Al(CH3CH(CH2)CH3)2(hfac) adsorbed on Al/Cu-terminated θ-CuAl2(101) (hfac: hexafluoroacetylacetonate) was studied in rev-vdW-DF2 (remark: the surface itself rearranges), where its longest C-F bond length within the adsorbate equals 1.37 Å.
SiOC(CF3)(CHC(CF3)(O)) adsorbed on Rh(100) was studied in rev-vdW-DF2, where its longest C-F bond length within the adsorbate equals 1.38 Å.